Computed values

TiSnS4 (P3m1) was studied in LDA (remark: doubtful: the gap is so narrow that the bands may be inverted), where its electron effective mass m* equals 0.73 m_0.
WReS4 (P-6m2) (at 3 GPa) was studied in LDA, where its average DOS within approximately ±0.2 eV of the Fermi level equals 0.547 states/eV per atom and its largest on-site spin moment equals 0.000 μB.
CoAuGa3 (P3m1) (on the lattice of CoAuAl3) was studied in LDA, where its average DOS within approximately ±0.2 eV of the Fermi level equals 0.251 states/eV per atom.
Within GGA-PBEsol, GeSi3 (Cm) (+1.5% uniaxial strain along [100]) is found to have a largest Si–ligand distance in the first coordination shell of 2.434 Å and a ⟨ε⊥⟩ of -0.316 %.